Calculated properties

Calculations on Ti₃SnSi₄S₁₆ [#119] with DFT (LDA) yield an electron effective mass of 0.55 m_e. With r2SCAN+D3(BJ), we obtain for an ultrathin sheet of 2H-WSSe [#186] (2L) an electron effective mass of 0.33 m_e.